With ωB97M-V//ωB97X-D3(BJ), we obtain for gaseous Cu(NEt2) (name: (diethylamido)copper) a copper 4s content of the orbital containing the added electron in the relaxed negative ion of 66 %, a nitrogen 2p content of the orbital containing the added electron in the relaxed negative ion of 8 %, a copper 3d content of the orbital containing the added electron in the relaxed negative ion of 4 %, a fraction of the relaxed anion's excess-electron orbital outside the occupied free-atom shells of 16 % and an rms radius of the anion orbital holding the extra electron after geometry relaxation of 2.4 Å. With ωB97M-V//ωB97X-D3(BJ), we obtain for gaseous Cu(NMe2) (name: (dimethylamido)copper) a copper 4s content of the orbital containing the added electron in the relaxed negative ion of 65 %, a nitrogen 2p content of the orbital containing the added electron in the relaxed negative ion of 8 %, a copper 3d content of the orbital containing the added electron in the relaxed negative ion of 5 %, a nitrogen 2s content of the orbital containing the added electron in the relaxed negative ion of 4 %, a fraction of the relaxed anion's excess-electron orbital outside the occupied free-atom shells of 16 % and an rms radius of the anion orbital holding the extra electron after geometry relaxation of 2.4 Å. With ωB97M-V//ωB97X-D3(BJ), we obtain for gaseous CuCp(NH3) (name: ammine(cyclopentadienyl)copper) (remark: more diffuse functions might bind the anion more) a copper 4s content of the orbital containing the added electron in the relaxed negative ion of 19 %, a hydrogen 1s content of the orbital containing the added electron in the relaxed negative ion of 10 %, a nitrogen 2s content of the orbital containing the added electron in the relaxed negative ion of 7 %, a fraction of the relaxed anion's excess-electron orbital outside the occupied free-atom shells of 62 % and an rms radius of the anion orbital holding the extra electron after geometry relaxation of 4.1 Å.